First-principles data

With r2SCAN on HSE06 geometries, we obtain for Ba_{Hf}–C_{O} in monoclinic hafnium oxide (charge +1, spin 1/2, on the O site with 3 Hf at a mean 2.08 Å, about C1 symmetry, nucleus: Hf with 7 O at 2.03 to 2.24 Å and 1 C at 2.46 Å, 2.46 Å from the atom with the most spin) (remark: this charge is never the stable one; the isotropic part lacks core polarization) an A_iso(¹⁷⁷Hf) of -17.2 MHz and an axial part (A∥ − A_iso)/2 of the ¹⁷⁷Hf hyperfine tensor of 2.12 MHz.